Calculated properties

Crystal; Symmetry; Case; Theory; Remark; Result
gas-phase negative ion formation via e⁻ + ReO3H → ReO3⁻ + H; -; -; B2GP-PLYP-D3(BJ)//ωB97X-D3(BJ); not checked against measurements; thermochemical threshold energy at 0 K 0.10 eV
gaseous CoOF2⁻; -; quintet, anion of: difluorooxocobalt; ωB97X-D3(BJ); -; zero-point energy 0.153 eV
a free-standing (111) film of 2 cation layers cut from polar orthorhombic (Pca21) ZrO2; -; polar axis c, with 4 H2O taken up on each face per 46 Å² cell; HSE06 on r2SCAN+rVV10 geometries; "the same calculation in r2SCAN+rVV10 missed its lab check; includes the effect of the field from its faces' net charge"; energy change from the bare film (per H2O taken up, negative if favorable) -0.945 eV
c-BN; -; complex of C incorporated on the B sublattice and H in an interstitial position, charge state 0; r2SCAN; -; "Bader charge of N (mean over 3 atoms 1.7 Å from the defect's centre) -1.84 e; Bader charge of N (one atom 1.8 Å from the defect's centre) -2.14 e; Bader charge of B (mean over 7 atoms 2.5 Å from the defect's centre) 2.20 e; Bader charge of B (mean over 3 atoms 2.8 Å from the defect's centre) 2.20 e; Bader charge of N (one atom 3.9 Å from the defect's centre) -2.20 e"
amorphous SiO2 with 4.1 OH per nm²; -; "C atom (in a molecule with no bond to the surface; bonded to 3 C and Ru; one of 3 alike) of intact adsorbed (2,4-dimethylpentadienyl)(ethylcyclopentadienyl)ruthenium, coverage 0.69 per nm²"; r2SCAN ΔSCF on r2SCAN+rVV10 geometries; "not checked against measurements; one small patch, and a learned potential made the glass; the surface is metastable, as it has a lower form"; "core-level C 1s binding-energy shift (relative to C bonded to 3 C and Ru in gaseous Ru(EtCp)(dmpd), 1.43, 1.43, 1.50 and 2.15 Å from its heavy neighbours) 0.19 eV; initial-state part of the C 1s shift (relative to C bonded to 3 C and Ru in gaseous Ru(EtCp)(dmpd), 1.43, 1.43, 1.50 and 2.15 Å from its heavy neighbours) 0.77 eV; final-state (screening) part of the C 1s shift (relative to C bonded to 3 C and Ru in gaseous Ru(EtCp)(dmpd), 1.43, 1.43, 1.50 and 2.15 Å from its heavy neighbours) -0.58 eV"
clean RuAl(110) surface; -; "Co atom (in C10H9Co2O4; bonded to 4 C and Co, and to 2 Al and Ru of the surface) of reacted dicobalt hexacarbonyl tert-butylacetylene (split into C10H9Co2O4 (on Al and Ru), 2 × CO (on Ru) and H (on Ru)), adsorbed at a surface density of 1.00 × 10¹⁴ per cm²"; RPBE ΔSCF on r2SCAN+rVV10 geometries; "not checked against measurements; other products may be lower; less sure for a transition metal in a compound"; core-level Co 2p3/2 binding-energy shift (relative to Co bonded to 5 C and Co in gaseous CCTBA, after adding the adsorbate-free surface's work function) -2.71 eV
clean Ag(111); -; ordered monolayer of the thiol C6H6S (R-SH → RS* + ½ H2, R = phenyl), packing density 3.97 molecules/nm², 2 per supercell; rev-vdW-DF2; "not checked against measurements; without the metal adatoms that real thiolates bind"; "reaction energy per molecule (from the uncoated surface and the gas, negative if favourable) -0.98 eV; reaction energy per area (from the uncoated surface and the gas, negative if favourable) -3.9 eV/nm²"
clean Co(0001); -; reaction MoO2Br2 → MoOBr2* + O*, simulation cell cross-section 0.84 nm²; rev-vdW-DF2//r2SCAN+rVV10; not checked against measurements; reaction energy (from the separated reactants to the adsorbed products, with the surface annealed) -2.06 eV
interstitial oxygen impurity just beneath the (111) face of iridium; -; O coverage 5.2 atoms/nm² (3 per cell), most weakly bound atom at its most stable subsurface site within 2.15 Å of the surface, the rest staying adsorbed; rev-vdW-DF2; -; "largest displacement of a host atom (in the cell, from all its O atoms together) 0.55 Å; strain energy of the host lattice (in the cell, from all its O atoms together) 2.44 eV"
oxygen vacancy in amorphous indium–gallium–zinc oxide (In:Ga:Zn atomic ratio 2:3:1); -; mean over 3 sampled sites, local environment of O: 2 Ga + 1 Zn; HSE06; "a learned potential made the glass; not checked against measurements; the RPA puts such levels lower in energy; some of its traps are shallow in r2SCAN, and may ionise in a larger cell"; "transition level below conduction band (+2/0) -0.02 eV; transition level below conduction band (+2/0, after any downhill hop at each charge) -0.31 eV; transition level below conduction band (+2/0, with both charges kept at one site) -0.02 eV"
bare Ru(0001); -; "RuO4 adsorbed on a full inhibitor layer of pivalic acid (bound by tBuCOOH → C5H9O2* + ½ H2; 3.8 per nm²), 1.57 nm² cell"; transition-state theory on optB88-vdW//r2SCAN+rVV10; "not checked against measurements; its electronic state is in doubt; the inhibitors move aside, over an unknown barrier; with estimated vibrations"; "Arrhenius activation energy of molecular desorption (250 °C) 4.16 eV; log10 of the rate constant of molecular desorption in s⁻¹ (150 °C) -31.8; log10 of the rate constant of molecular desorption in s⁻¹ (250 °C) -22.3; log10 of the rate constant of molecular desorption in s⁻¹ (350 °C) -15.9"
amorphous TiO2 with 4.1 OH/nm²; -; "TiCl4 adsorbed on a full inhibitor layer of aniline (bound by aniline + OH* → C6H6N* + H2O; 2.7 per nm²), less one molecule per cell,, simulation cell cross-section 1.46 nm²"; optB88-vdW//r2SCAN+rVV10; "not checked against measurements; one patch of a glass that a learned potential made"; molecular adsorption energy (negative if bound) -1.97 eV
amorphous HfO2 with 6.7 OH/nm²; -; "reaction O-[C5H13O2Si]* + MoO2Cl2 → O-MoO2Cl* + [C5H13O2Si]Cl* at a full inhibitor layer of trimethoxy(propyl)silane (bound by Si(nPr)(OMe)3 + H* → SiC5H13O2* + CH4O; 2.5 per nm²), less one molecule per cell,, simulation cell cross-section 1.19 nm²"; r2SCAN+rVV10; one patch of a glass that a learned potential made; "Bader charge of the reacting O atom at the transition state -1.53 e; Bader charge of the reacting Si atom at the transition state 3.19 e; Bader charge of the reacting Mo atom at the transition state 2.56 e; Bader charge of the reacting Cl atom at the transition state -0.56 e"
non-crystalline In–Ga–Zn oxide with [In]:[Ga]:[Zn] = 4:1:1; -; Zn atom (bonded to 5 O at 1.94 to 2.34 Å), defect-free, melt-quenched sample 4; r2SCAN; "such values missed their lab check; a learned potential made the glass"; "quadrupole coupling C_Q of ⁶⁷Zn 13.5 MHz; field-gradient asymmetry η 0.77"
reaction [Hg(NH3)4]²⁺ + NH3 ⇌ [Hg(NH3)5]²⁺ in aqueous solution; -; -; ωB97M-V/SMD//B3LYP-D4 with no outer waters; "this method missed its lab check; the method's mean absolute error on like measurements is 8.1 log units"; "log10 of the binding constant at 25 °C -1.8; standard Gibbs energy of reaction at 25 °C 10.5 kJ/mol"
amorphous SiO2 with an orthorhombic Hf0.5Zr0.5O2(100) overlayer; -; "Si atom (bonded to 4 O at 1.59 to 1.64 Å; 3.5 Å from the defect's centre; 0.6 Å into the amorphous SiO2 from the interface) at interstitial H (charge +1; 0.4 Å into the orthorhombic Hf0.5Zr0.5O2 from the interface) in a stack"; HSE06 ΔSCF; "atoms' shifts narrowly missed their lab check; one small model of the interface; the alloy is an ordered stand-in; the frozen core made Si's shifts 12% too large in test molecules"; core-level Si 2p binding-energy shift (relative to the mean line inside the amorphous SiO2 without the defect) -0.39 eV
AlN; -; complex of H in an interstitial position and the N self-interstitial, Q = -1, S = 1/2, point group ~Cs; r2SCAN on HSE06 geometries; this charge is never the stable one; "net spin on all the Al atoms 0.04 electrons; net spin on all the H atoms 0.06 electrons; net spin on all the N atoms 0.89 electrons"
AlSb; -; Be incorporated on the Al sublattice; r2SCAN+rVV10 with HSE06 band edges; this method missed its lab check; "highest stable charge 0.00 e; lowest stable charge -1 e"
a-Si3N4 with 4.3 NH2/nm² and 4.3 NH/nm²; -; tetrakis(dimethylamido)titanium adsorbed, simulation cell cross-section 1.16 nm²; r2SCAN+rVV10; "one patch of a glass that a learned potential made; the slab has a lower form"; "shortest distance from the molecule's N to the surface's H 2.11 Å; net Bader charge of the adsorbed molecule 0.01 e"
gas-phase fragmentation of the CHF2O⁻ anion to F⁻ and neutral HCOF; -; parent molecule: difluoromethoxy radical; ωB97M-V//ωB97X-D3(BJ); not checked against measurements; dissociation energy at 0 K 1.49 eV
diamond cubic Si; Fd-3m; interstitial Na, in the lowest form on its migration path; PBEsol; the same calculation in r2SCAN missed its lab check; "relaxation volume (charge +1, Fermi level at the valence band top) 14.8 Å³; relaxation volume (charge +1, Fermi level at the conduction band bottom) 11.8 Å³"
the reaction CH3CH* → CH2CH* + H* on Si-terminated hexagonal MoSi2(10-11); -; -; rev-vdW-DF2; not checked against measurements; reaction energy (each species adsorbed separately) 0.07 eV
reaction Te(CF3)2⁺(g) → Te(CF3)(g) + CF3⁺(g); -; -; ωB97M-V//ωB97X-D3(BJ); not checked against measurements; dissociation energy at 0 K 1.71 eV
amorphous InGaZnO4 with 6.9 OH groups/nm²; -; "surface O atom (bonded to Ga, and to Si of the adsorbate; 0.4 Å below the adsorbate-free surface's top heavy atom; one of 2 alike) beside the adsorbed product of the step O-H* + O-SiHCl2* → (O)2SiHCl* + HCl (earlier: SiHCl3 binds at O-H and loses Cl as HCl), adsorbed at a surface density of 0.86 × 10¹⁴ per cm²"; PBEsol ΔSCF on r2SCAN+rVV10 geometries; "its lab check passed, but had no case like this; one small patch, and a learned potential made the glass; the surface is metastable, as it has a lower form; the product may have lower forms"; "core-level O 1s binding energy (from the vacuum level of the adsorbate-free surface, calibrated to one measured line) 536.00 eV; core-level O 1s binding-energy shift (relative to the substrate's own line) 1.35 eV"
gas-phase negative ion formation via e⁻ + ZrCl4(PH3) → ZrCl3(PH3)⁻ + Cl; -; -; ωB97M-V//ωB97X-D3(BJ); not checked against measurements; thermochemical threshold energy at 0 K 3.26 eV
second intermediate in the aqueous cleavage of the Si-O bond of Si(OH)2-O in the ring Si(OH)2O(SiH2O) (a cluster model of strained SiO2) by OH⁻; -; "3 further explicit waters, etchant at 1 mol/L, associative path; at this point: adduct"; B3LYP-D4/C-PCM; -; Si-O distance (bond to the leaving group) 1.818 Å
Al2O3; -; recoiling O atom, corundum structure, bonded to 4 Al, 190-atom cell at 0 K, kicked about 3° off [-1010], 48° from pointing at a bonded neighbour, on a line that passes 0.1 Å from the O atom 2.5 Å ahead, one trajectory after a recoil of 22.6 eV; r2SCAN molecular dynamics; -; "number of vacant Al sites left 0.00; number of vacant O sites left 1; number of atoms left out of place (interstitial, shifted or on another element's site) 2; number of atoms that took a like atom's site 1; final distance of the struck atom from its site 2.3 Å"
substitutional O on the N site in the TiN(111)/m-HfO2(001)/TiN(111) metal–insulator–metal stack; -; located in the electrode at a distance of 3.5 Å from interface #1, CN = 6 (Ti), areal concentration 6.3×10¹³ cm⁻²; LAK; one site in one model; Bader charge of the O atom -1.47 e
clean Mo(110); -; "bis(ethylbenzene)molybdenum adsorbed on a full inhibitor layer of bis(dimethylamino)dimethylsilane (bound by SiMe2(NMe2)2 → SiC6H17N2* + ½ H2; 2.0 per nm²), 1.54 nm² supercell, gas pressure 10 Pa"; transition-state theory on r2SCAN+rVV10; "not checked against measurements; a structure isn't fully relaxed; with estimated vibrations"; log10 of the equilibrium fractional coverage by the intact molecule, ignoring reactions (250 °C) -7.0
a-In-Ga-O (cation ratio In:Ga = 1:1); -; "O atom (bonded to 2 In and 1 Ga; 2.63 Å from the defect) at an O vacancy holding one H (charge -1; as H on metal; the missing O was bonded to 3 In and 1 Ga; nearest metals Ga at 1.7 Å, In at 1.8 Å, In at 2.5 Å, Ga at 3.6 Å and Ga at 3.7 Å)"; HSE06 on r2SCAN geometries; "such values missed their lab check; a learned potential made the glass; metals trap two of the electrons, and in HSE06 such forms are almost never as stable as charge +1"; quadrupole coupling C_Q of ¹⁷O 5.74 MHz
SiH2(OH)–SnH3 + H2O (aqueous Si–Sn cleavage, SiGeSn cluster model); -; in neat water with 3 additional explicit waters, direct route without adduct formation; ωB97M-V/SMD//B3LYP-D4; this method missed its lab check; "Gibbs energy barrier at 25 °C (largest rise from the reactants or any minimum reached first) 56.0 kJ/mol; log10 of the Eyring rate per bond in s⁻¹ (25 °C, in pure water) 3.0"
non-crystalline In–Ga–Zn oxide with [In]:[Ga]:[Zn] = 2:1:1; -; "O atom (bonded to 2 In and 1 Ga; 3.40 Å from the defect) at an O vacancy (charge 0; the missing O was bonded to 2 In, 1 Ga and 1 Zn; nearest metals Zn at 1.4 Å, In at 2.3 Å, In at 2.4 Å, Ga at 2.4 Å and Zn at 3.5 Å)"; LAK on r2SCAN geometries; "such values missed their lab check; a learned potential made the glass; it may ionize in a larger cell"; quadrupole coupling C_Q of ¹⁷O 3.26 MHz